First-principles data

* P63/mmc Nb2AlC(0001) on R-3m B6As(01-12): r²SCAN+rVV10 minimum atom–atom distance between film and substrate 2.36 Å, dipole potential step across the interface 0.57 eV